DFT results

DFT (PBEsol) gives the neutral lithium vacancy (site 1 of 3) in lithium ruthenium oxide Li$_{3}$RuO$_{4}$ in P2/c (periodic cell with 32 atoms) (remark: doubtful) a total spin moment per cell of 0.367 μB and a largest local spin magnetic moment μ$_{spin}$ of 1.354 μB.